Al₂CeZn₂ (I4/mmm), Ag at the Zn position, 1 in 10 | r2SCAN meta-GGA | maximum atom-resolved spin moment: 0.624 μ_B
BaFe₂O₉SnSr₂ (P-3m1) | rSCAN | maximum atom-resolved spin moment: 3.442 μ_B
MoO₄Zr (I4₁/amd) | GGA-PBEsol | maximum atom-resolved spin moment: 1.377 μ_B
1T-platinum disulfide (P-3m1), Fe at the Pt position, 5.56% Fe | r2SCAN0 | maximum atom-resolved spin moment: 1.226 μ_B
LaNiO6I (P312), (11-20) surface, 7.8 Å film | r2SCAN+rVV10 | maximum atom-resolved spin moment: 0.869 μ_B
Co₂SrZn₃ (P6/mmm), neutral vacancy on the Sr sublattice, 36-atom cell | r2SCAN meta-GGA | maximum atom-resolved spin moment: 1.625 μ_B
Ba₂IrMnO₆ (Fm-3m) | r2SCAN-L | maximum atom-resolved spin moment: 3.328 μ_B
InMg₂MoO₆ (R3) | r2SCAN+D3(BJ)-ATM | maximum atom-resolved spin moment: 0.621 μ_B
Ba₃MnO₉Sn₂ (P-3m1) | SOGGA | maximum atom-resolved spin moment: 2.690 μ_B
AuCr₄InS₈ (F-43m) | AM05 | maximum atom-resolved spin moment: 3.064 μ_B
wolframite-type FeMoO4 (P2/c), (110) surface, 3.6 Å film | HSE06 hybrid DFT | maximum atom-resolved spin moment: 3.344 μ_B
CuO₆TaV (P1) | PBEsol+SOC (remark: not the ground state) | maximum atom-resolved spin moment: 0.568 μ_B | maximum on-site orbital magnetic moment (absolute value): 0.039 μ_B
F₈MgNi₃ (R-3m), ultrathin sheet, 2 layers | HSE03 | maximum atom-resolved spin moment: 1.782 μ_B
Fe₂Ga₂S₅ (P-3m1), ultrathin sheet, 2 layers | r2SCAN meta-GGA (remark: not the ground state) | maximum atom-resolved spin moment: 3.565 μ_B
GdTaO₄ (gadolinium tantalate) (P2/c) | HISS | maximum atom-resolved spin moment: 6.934 μ_B
TlIO₃ (thallium(I) iodate) (R3m), neutral I-on-Tl antisite, 45-atom cell | r2SCAN meta-GGA (remark: doubtful) | maximum atom-resolved spin moment: 1.225 μ_B
CaCo3V4O12 (Im-3), N substituting for O, 1 in 24 | r2SCAN meta-GGA (remark: doubtful: the cells may differ in a second way, such as a distortion that only some of them made, so their differences needn't come from the stated change) | maximum atom-resolved spin moment: 2.535 μ_B
tetragonal tungsten trioxide (P4/ncc), Rh at the W position, 25% Rh | r2SCAN meta-GGA | maximum atom-resolved spin moment: 0.990 μ_B
beta-silicon nitride, Nb at the Si position, 8.33% Nb | r2SCAN+rVV10 (remark: doubtful: differences from other cells or methods may come from unequal k-meshes, smearings or other settings) | maximum atom-resolved spin moment: 0.453 μ_B
Ag₄As₄K₅Na₂Sr (P1), close pair | GGA-PBEsol | maximum atom-resolved spin moment: 0.002 μ_B
KRbU2O6 (Fm-3m) | LDA+U | maximum atom-resolved spin moment: 0.851 μ_B
Cd₂CuMgO₄ (Cmmm) | TPSS | maximum atom-resolved spin moment: 0.571 μ_B
Cs₂UBr₆ (cesium hexabromouranate(IV)) (Fm-3m) | GAM | maximum atom-resolved spin moment: 2.236 μ_B
Br₃FrMn (P6₃/mmc), (10-10) facet, 6.6 Å film | r2SCAN+rVV10 (remark: not the ground state) | maximum atom-resolved spin moment: 4.604 μ_B